Calculations on SnAu2InAg (P3m1) (under biaxial strain of +2.4% in the (10-10) plane) with PBE (remark: doubtful) yield an E(ε) − E(0) of 2.615 meV/atom. Calculations on Ni2Pt2SiGe3 (Pm) (+3.6% [010] uniaxial strain) with PET-OMat-S (machine-learned potential) yield an E(ε) − E(0) of 3.726 meV/atom and a uniaxial stress (tension positive) of 2.351 GPa. Calculations on BaSrTi2O6 (BST50) (P4/mmm) (under biaxial strain of -1.2% in the (100) plane) with PET-OMAD-S (machine-learned potential) yield an E(ε) − E(0) of 3.857 meV/atom and a mean biaxial stress (tension positive) of -4.358 GPa. With EAM (force field), we obtain for Co12TaTi3 (R-3m) (under biaxial strain of -1.2% in the (0001) plane) an E(ε) − E(0) of 3.839 meV/atom and a mean biaxial stress (tension positive) of -4.192 GPa.